[PET-OMat-S (machine-learned potential)] monoclinic Y6Te3Se2 [#12], P_Se, 1-in-6 replacement: substitution energy = 0.0 eV
[HSE06] RbLiO [Pnma]: calculated largest eigenvalue gap in the neighborhood of the Fermi level = 3.805 eV, calculated energy of the lowest unoccupied state relative to the highest occupied state = 3.805 eV
[PET-OMAD-S (machine-learned potential)] orthorhombic Al2GaCa [#62]: mean atomic volume = 21 Å³ per atom
[r2SCAN] orthorhombic Ga5InP4As2 [#21], neutral P_Ga (site 2 of 3), supercell size: 24 atoms: average outward displacement of the defect's nearest neighbors = 0.022 Å, max. displacement of host atoms = 0.063 Å
[PBEsol] Ti2NbSn [P42/mmc], Hf substituting for Nb, 1 in 8: substitution energy = 0.0 eV
[vdW-DF-cx] Ni5Mn, film, in (10-10) orientation,, film thickness ca. 7 Å, Miller–Bravais indices {11-20} in the hexagonal parent, Pd substitution at the outermost Ni positions: vacuum work function = 4.8 eV
[MACE-MPA-0 (machine-learned potential)] hexagonal NiHf2AsP [#194]: lowest Γ-point phonon frequency excluding acoustic modes (imaginary reported as negative) = 66.43 1/cm
[LDA] tetragonal ordered Ta0.5Nb0.5Mo [#123], (110) face, 9.0 Å thick film: vacuum work function = 4.8 eV
[r2SCAN] orthorhombic CoZrSi [#62], (001) face, 17.6 Å thick film: surface formation energy = 2.7 J m⁻²
[PBEsol+DMFT] monoclinic Mn8TaZr3 [#8]: maximum long-time d-shell magnetic moment in the paramagnetic phase = 0.843 μB, instantaneous d-shell moment (maximum over sites) = 2.195 μB
[r2SCAN] trigonal ordered Sr0.5Ca0.5Pt4B [#162]: a-axis lattice constant = 5.507 Å, lattice constant c = 7.517 Å
[PET-OMat-S (machine-learned potential)] tetragonal InCd2CuS4 [#121]: incompressibility = 58 GPa
[optPBE-vdW] orthorhombic TiGe3O8 [#47], Al_Ge (site 2 of 3), 1-in-9 replacement (remark: doubtful: it includes the strain energy of another functional's geometry): substitution energy = -2.4 eV
[HSE06] Na2Cu2ZrS4 [C2/m], (010) surface, 5.5 Å film: average nearest-neighbor distance = 2.409 Å, slab thickness d between the centres of the outermost atoms = 6.034 Å, closest atom–atom distance = 2.192 Å
[r2SCAN+rVV10] trigonal Mg2Ge [#157], Pb_Mg (4-fold site), 1-in-18 replacement (remark: doubtful: it includes the strain energy of another functional's geometry): substitution energy = 1.7 eV
[HSE12] orthorhombic perovskite ScYO3: calculated band gap Eg = 6.9 eV; vs expt.: ScYO3 (phase not stated): band gap 5.8 eV (film, co-sputtered on Ge)
[HSE06] Cs2KI3 [P-3m1]: a-axis lattice constant = 5.354 Å, lattice constant c = 13.22 Å, mass density = 3.470 g/cm^3, average nearest-neighbor distance = 3.760 Å, closest atom–atom distance = 3.644 Å
[MS-B86bl] monoclinic CaPS3 [#12]: me* = 0.73 m_0
[optB86b-vdW] orthorhombic RhMg4Ca [#51], neutral Mg_Ca, supercell size: 24 atoms: average DOS within approximately ±0.4 eV of the Fermi level = 0.516 states/eV per atom
[HSE06] tetragonal Ag2YbSi2 [#139], (100) face, 4.1 Å thick film: vacuum work function = 3.9 eV
[r2SCAN+SOC] orthorhombic Ti3NSe [#63], Te_Se, 1-in-6 replacement (remark: doubtful: it includes the strain energy of another functional's geometry): substitution energy = 1.6 eV
[PBEsol] Ba2TiMoO6 [I4/mmm], neutral Ba vacancy, 30-atom cell, from the pure elements: energy of formation = 4.5 eV
[PBEsol] trigonal CuNi2Co4 [#156]: a-axis lattice constant = 2.460 Å, lattice constant c = 28.07 Å
[MACE-MPA-0 (machine-learned potential)] monoclinic Cu2Au4Sr3 [#12], neutral V_Cu, 27 atoms per supercell, pure elements as reference: energy of formation = 0.2 eV